Within HSE, Cd₂Si₂SbAs₃ (#7) is found to have a calculated E_g of 1.40 eV.

Within HSE06 with spin-orbit coupling, Cu₂MgHfTe₄ (#111) is found to have a calculated E_g of 2.17 eV.